First-principles data

Calculations on an extra Al atom in amorphous HfAl2O5 (charge +3, mean over cells) with r²SCAN (remark: a learned potential made the glass; a saddle is unconfirmed) yield a Bader charge of Al at the migration saddle point of 2.57 e, a net spin moment at the transition state of migration of 0.0 Bohr magnetons, a nearest-neighbour distance of Al at the migration saddle point of 1.74 Å and a glass strain energy at the top of the migration barrier of 7.45 eV.
With DD-PBE0 on HSE06 geometries, we obtain for Si on Hf's site next to Si on Hf's site in monoclinic HfO2 [P21/c] (charge -1, spin 1/2, about C1 symmetry, nucleus: Si with 4 O at 1.66 to 1.72 Å, part of the defect, 3.97 Å from the atom with the most spin) (remark: this charge is never the stable one) an atomic spin population (Voronoi partitioning) of 0.002 electrons.